crystal & system & method & remark & core-level F 1s binding-energy shift (relative to F bonded to C in gaseous CF2) [eV] & initial-state part of the F 1s shift (relative to F bonded to C in gaseous CF2) [eV] & final-state (screening) part of the F 1s shift (relative to F bonded to C in gaseous CF2) [eV] \\
\hline
hydroxylated monoclinic HfO2(-111) surface (2.3 terminal OH/nm², 2.3 bridging OH/nm²) & F atom (bonded to C, and to Hf of the surface) of intact adsorbed CF2, coverage 0.76 per nm² & r²SCAN ΔSCF on r²SCAN+rVV10 geometries & not checked against measurements; at best metastable, as a reacted form is lower; a bond of the surface opens & -4.59 & -2.24 & -2.35 \\